First-principles data

reaction Co(tmeda)Cl2(g) + 2/3 BH3(g) → Co(s) + CH3N(CH3)CHCHN(CH3)CH3(g) + 2/3 BCl3(g) + 2 H2(g), tmeda: tetramethylethylenediamine | r²SCAN+rVV10//rev-vdW-DF2 (remark: this method missed its lab check, putting depositions too far uphill) | ΔE_elec of reaction: 1.08 eV | reaction free energy at 200 °C with each gas at 1 bar: -0.51 eV | reaction free energy at 300 °C with each gas at 1 bar: -0.76 eV | reaction free energy at 400 °C with each gas at 1 bar: -1.02 eV
amorphous InGaZnO_x (In/Ga/Zn molar ratio 2/3/1), O atom (neighbours Ga at 1.87 Å (which has 4 O), Ga at 1.93 Å (4 O), Ga at 1.94 Å (5 O); 2.69 Å from the defect) at an O vacancy (charge +2; the missing O was bonded to 1 In, 2 Ga and 1 Zn; nearest metals Zn at 2.2 Å, Ga at 2.3 Å, Ga at 2.3 Å, In at 2.5 Å and Ga at 3.3 Å), spectrum broadened by 1 eV, photon energies calibrated using the experimental ZnO peak | r²SCAN with half a core hole (remark: not checked against measurements; a learned potential made the glass; includes a lasting rearrangement of the glass) | O K-edge σ_abs at peak 1 of 3: 1.25 Mb | cross section at the 2nd of 3 maxima in the O K-edge NEXAFS: 1.34 Mb | O K-edge XAS peak height (absolute cross section, 3rd of 3 peaks): 0.48 Mb